First-principles data

| crystal | symmetry | system | method | remark | result |
|---|---|---|---|---|---|
| orthorhombic MnTe2 | Cmce | - | rev-vdW-DF2 | - | reflectance at 589 nm 48.41 %; n at 589 nm 2.988; extinction coefficient κ (λ = 589 nm) 2.695; n at 193 nm 1.666; extinction coefficient κ (λ = 193 nm) 1.516 |
| tetragonal CCaRh | P42/mmc | - | r²SCAN | doubtful | reflectance at 589 nm 64.91 %; n at 589 nm 1.444; extinction coefficient κ (λ = 589 nm) 3.238 |
| tetragonal LuMg5 | P4/mmm | - | PBEsol | - | reflectance at 589 nm 79.31 %; n at 589 nm 1.753; extinction coefficient κ (λ = 589 nm) 5.128; n at 193 nm 0.334; extinction coefficient κ (λ = 193 nm) 1.408; frequency of the lowest Γ-point optical mode (negative values denote imaginary frequencies) 86.00 1/cm |
| trigonal CeLi3Sb2 | P-3m1 | +1.2% shear strain between [11-20] and [1-100] | PBEsol | - | reflectance at 589 nm 44.23 %; n at 589 nm 3.542; extinction coefficient κ (λ = 589 nm) 2.185; n at 193 nm 0.901; extinction coefficient κ (λ = 193 nm) 2.261 |